Computed values

At the DFT-r2SCAN level, ZnAlInS2Te2 (C2) shows a mean distance from the Zn site to its 2 nearest neighbours of 2.376 Å.